Computed values

LAK on r²SCAN geometries run on amorphous In-Ga-Zn oxide (In:Ga:Zn = 3:2:1), In atom (neighbours O at 2.13, 2.15, 2.16, 2.17, 2.18 and 2.42 Å; nearest metal Ga at 2.86 Å; 5.12 Å from the defect) at an O vacancy with one H 3.4 Å away (charge 0; as H on metal; the missing O was bonded to 1 Ga and 3 Zn; the metals nearest to the vacant site are Zn at 1.7 Å, Ga at 1.8 Å, Zn at 2.0 Å, In at 3.2 Å and Ga at 3.5 Å) (remark: a learned potential made the glass; this form is never the stable one in HSE06) finished: net s spin on the atom (in its PAW sphere) = 0.002 electrons, net p spin on the atom (in its PAW sphere) = 0.003 electrons, net d spin on the atom (in its PAW sphere) = 0.002 electrons